[r2SCAN+rVV10 with HSE06 band edges] Fm-3m KF(100) on Fm-3m SrO(100): valence band lineup (KF measured from SrO) = -3.92 eV, conduction band lineup (KF measured from SrO) = -0.298 eV
[r2SCAN with HSE06 band edges] PdIn on ZnS(110) (remark: this method failed a lab check: a barrier's change between two contacts on one III–V crystal; this method failed a lab check: a barrier's change between two nitrides or other such compounds on Si or Ge): n-type Schottky barrier height = 1.50 eV, p-type Schottky barrier height = 1.86 eV
[r2SCAN] AuBi/amorphous Al₂O₃ (remark: a learned potential made the glass): metal work function after separation from the dielectric = 4.12 eV, work of separation with slabs frozen at the interface geometry = 0.269 J m-2
[r2SCAN+rVV10] Fm-3m SrF2(111) on Pnma BaI2(001): work of separation W_sep = 0.287 J m-2, shortest nearest-neighbor distance across the interface = 2.51 angstrom, interface dipole potential step ΔV = -0.460 eV
[r2SCAN+rVV10 with HSE06 band edges] Pm-3m YbHg(110) on F-43m AlSb(110) (remark: this method failed a lab check: a barrier's change between two metals on one substrate): n-type Schottky barrier height = 0.931 eV, p-type Schottky barrier height = 0.624 eV
[HSE06] AlTe₂Br₄ (space group I4/mmm, No. 139): calculated energy band gap = 1.34 eV
[r2SCAN] interface between ErAs and BeTe(110): interface energy = -0.206 J m-2
[r2SCAN+rVV10 with HSE06 band edges] 3C-Ag(100)/orthorhombic SrHfO₃(010) stack (remark: this method failed a lab check: a barrier's change between two metals on one substrate): n-type Schottky barrier height = 2.29 eV, p-type Schottky barrier height = 3.45 eV
[r2SCAN+rVV10] rhombohedral Ga₂O₃(0001)/cubic InAs(111)A: work of separation W_sep = 0.973 J m-2, shortest nearest-neighbor distance across the interface = 2.35 angstrom, interface dipole potential step ΔV = 0.0592 eV
[r2SCAN+rVV10] tungsten carbide-type TaN(10−10)–W(110) interface: work of separation W_sep = 3.62 J m-2, Wad (capped at 2γ_metal) = 3.62 J m-2, angle of contact = 94.3 °, film–substrate separation = 1.82 angstrom
[r2SCAN] Be₃Ni₂Zr (131) (space group Cmmm, No. 65), nonmagnetic calculation: E_vac − EF = 4.28 eV
[r2SCAN+rVV10 with HSE06 band edges] 1L-WTeSe/1L-MoSe₂: conduction band lineup (WTeSe measured from MoSe₂) = -0.0972 eV
[r2SCAN+rVV10 with HSE06 band edges] HfS2 on MoTeS (remark: this method failed a lab check: barrier for holes): valence band lineup (MoTeS measured from HfS₂) = 0.628 eV
[r2SCAN+rVV10] NaCl-type NaI(100)/hexagonal SrAgP(10-12): work of separation W_sep = 0.521 J m-2, shortest nearest-neighbor distance across the interface = 2.81 angstrom, interface dipole potential step ΔV = -0.787 eV
[r2SCAN+rVV10] ScZrOs2 (space group P4/mmm), partner: MgO(001): r2SCAN+rVV10 work of adhesion to MgO(001) = 1.56 J m-2
[r2SCAN+rVV10 with HSE06 band edges] P63/mmc Os(0001) on F-43m BAs(110) (remark: this method failed a lab check: a barrier's change between two metals on one substrate): n-type Schottky barrier height = 1.33 eV, p-type Schottky barrier height = 0.421 eV
[r2SCAN] ScLuO₃ (space group P6₃cm, No. 185): E_f = -3.81 eV per atom
[r2SCAN+rVV10 with HSE06 band edges] cubic TiN(100)/trigonal MgBr₂(0001) stack (remark: this method failed a lab check: a barrier's change between two metals on one substrate): n-type Schottky barrier height = 0.168 eV, p-type Schottky barrier height = 5.29 eV
[r2SCAN] Sc2NbWC3H (space group R-3m): cell volume per atom = 11.4 Å³ per atom
[r2SCAN] Nb₂CaBaK₂O₈ (10-12) (space group P-3m1, No. 164): E_surf = 0.62 J m-2
[r2SCAN] Ta6CoB2 (space group P-62m), (20-21) surface, no spin: E_vac − EF = 4.13 eV
[r2SCAN with HSE06 band edges] interface between Tl and SiGe(100) (remark: this method failed a lab check: a barrier's change between two nitrides or other such compounds on Si or Ge): n-type Schottky barrier height = 0.850 eV, p-type Schottky barrier height = 0.184 eV
[HSE06 + SOC] Hg₀.₄₃₇₅Zn₀.₅₆₂₅Te/Cd₀.₈₇₅Mg₀.₁₂₅Se₀.₃₇₅Te₀.₆₂₅ grown on CdTe(001): conduction band lineup (Cd₀.₈₇₅Mg₀.₁₂₅Se₀.₃₇₅Te₀.₆₂₅ measured from Hg₀.₄₃₇₅Zn₀.₅₆₂₅Te) = 0.142 eV, valence band lineup (Hg₀.₄₃₇₅Zn₀.₅₆₂₅Te measured from Cd₀.₈₇₅Mg₀.₁₂₅Se₀.₃₇₅Te₀.₆₂₅) = 0.488 eV, calculated energy gap of Hg₀.₄₃₇₅Zn₀.₅₆₂₅Te = 0.604 eV, calculated energy gap of Cd₀.₈₇₅Mg₀.₁₂₅Se₀.₃₇₅Te₀.₆₂₅ = 1.23 eV
[r2SCAN+rVV10] R-3m Sb2Te3(0001) on P-1 HfZrO4(001) [baddeleyite (001)]: work of separation W_sep = 0.378 J m-2, shortest nearest-neighbor distance across the interface = 2.96 angstrom, interface dipole potential step ΔV = -0.458 eV